* Ta2NbCN2 (Pm): DFT-PBEsol near-Fermi-level density of states (DOS, window half-width ≈ 0.2 eV) 0.228 states/eV per atom